Simulation summary

BaCu2HfTe4 (space group No. 23) / DFT (r2SCAN) (remark: without LO-TO splitting) / top zone-centre optical mode 238 cm^-1
SrPb2Bi (space group No. 123), (110) biaxial strain, ε = +0.8% / DFT (r2SCAN) (remark: without LO-TO splitting) / top zone-centre optical mode 123 cm^-1
PbCd3S4 (space group No. 8) / hybrid DFT (HSE06) / calculated bandgap 2.02 eV
RuPt2CuAl2 (space group No. 115) / DFT (r2SCAN) / a 4.070 Å / c 6.012 Å / density 10.15 g/cm³ / mean nearest-neighbour distance 2.521 Å
Mn2CoIn (space group No. 216), (111) biaxial strain, ε = -0.5% / PBEsol+DMFT (remark: not the ground state) / maximum PM-phase persistent d-shell moment 3.575 Bohr magnetons / instantaneous d-shell moment (maximum over sites) 3.729 Bohr magnetons
ordered BeS0.2Se0.8 (space group No. 160) / DD-RSH-CAM / calculated Eg^dir 5.249 eV
WPd3 (space group No. 194) / PET-OMat-S (machine-learned potential) / cell volume per atom 15.2 Å³ per atom
SnPbGe4 (space group No. 44) / vdW-DF-cx / DOS within ~0.2 eV of EF 0.158 states/eV per atom
Mg2Pd3Sb (space group No. 164), (0001) biaxial strain, ε = +1.2% / AM05+SOC / DOS within ~0.2 eV of EF 0.353 states/eV per atom
Sc2HfTe4 (space group No. 65), (001) in-plane biaxial strain of +2%, no out-of-plane cell relaxation / DFT (r2SCAN) / DOS within ~0.2 eV of EF 0.635 states/eV per atom / E_strain 8.238 meV per atom / average in-plane normal stress (+ tensile, − compressive) 2.205 GPa
HfNbMo2N4 (space group No. 10) / rMS-RPBEl / DOS within ~0.2 eV of EF 0.402 states/eV per atom
AgFeSe2 (space group No. 122), same cell size and shape as AgFeS2 / r2SCAN+rVV10 / largest atomic spin magnetic moment 3.244 Bohr magnetons
Ge3Sn6C (space group No. 160), under an applied pressure of 6 GPa / DFT (PBEsol) / DOS within ~0.2 eV of EF 0.154 states/eV per atom
TaVC2 (space group Pmmn) / DFT (r2SCAN) / DOS within ~0.2 eV of EF 0.448 states/eV per atom
PtN2O2 (space group R-3m) / LAK (remark: doubtful) / harmonic mean of the directional hole effective masses 4.772 m₀
ordered Hf0.25Ti0.75C (space group No. 221) / DFT (PBEsol) (remark: without LO-TO splitting) / top zone-centre optical mode 677 cm^-1
Pd7Sn (space group Fm-3m) / MACE-MPA-0 (machine-learned potential) / incompressibility 144 GPa
ordered PtSi0.75Ge1.25 (space group No. 215) / optB88-vdW (remark: doubtful) / E_mix (ref. PtSi2 and PtGe2, both Fm-3m) 28.94 meV per atom
YPb2SbO6 (space group No. 12) / r2SCAN+SOC / calculated bandgap 2.43 eV
caesium hexachloroplumbate(IV) (space group No. 164) / HISS+SOC / calculated Eg^dir 3.424 eV / VRH shear modulus G 3.09 GPa / VRH-averaged elastic modulus E 8.22 GPa / C11 23.09 GPa / C12 7.43 GPa / C13 2.25 GPa
MgInAlO4 (space group No. 160), uniaxial [0001] strain of +2%, laterally clamped / DFT (PBEsol) / calculated bandgap 2.45 eV
TaVTi4Ga2 (space group No. 139), (001) biaxial strain, ε = +2% / DFT (PBEsol) / cell volume per atom 15.6 Å³ per atom
ZrRhPdCu (space group No. 47) / DFT-LDA (remark: doubtful: it includes the strain energy of another functional's geometry) / formation energy per atom -0.65 eV atom⁻¹
TiGaSi (space group No. 63) / DFT (PBEsol) / formation energy per atom -0.59 eV atom⁻¹
Pb3Si3Ge2 (space group No. 25) / DFT (PBEsol) / incompressibility 51 GPa
BaMg2As2 (space group No. 164), same cell size and shape as BaMg2P2 / hybrid DFT (HSE06) / calculated bandgap 1.63 eV
ordered Cu2Si0.5Ge0.5Te3 (space group No. 8) / DFT (r2SCAN) / average bond length from Ge to its 4 closest atoms 2.671 Å / average bond length from Si to its 4 closest atoms 2.577 Å
RbKO2 (space group C2/c) / MACE-MPA-0 (machine-learned potential) / VRH shear modulus G 10.92 GPa / VRH-averaged elastic modulus E 29.08 GPa / maximum zone-centre phonon frequency ω_max of the modelled cell 789.6 cm^-1 / Poisson's ratio (Voigt–Reuss–Hill average) 0.332 / polycrystalline longitudinal sound velocity 3.818 km/s / transverse acoustic velocity vT in polycrystalline form 1.915 km/s
CaPbSeO6 (space group No. 149) / hybrid DFT (HSE06) / calculated bandgap 3.32 eV
Ge2MnSe4 (space group R-3m), at 3 GPa / SOGGA / DOS within ~0.2 eV of EF 0.456 states/eV per atom / spin polarization P close to the Fermi level 31.87 % / largest atomic spin magnetic moment 3.397 Bohr magnetons
LuZrRu2 (space group No. 225) / DFT (PBEsol) / incompressibility 173 GPa
LiAgTeBr6 (space group No. 146) / HSE06+D3 / cell volume per atom 29.6 Å³ per atom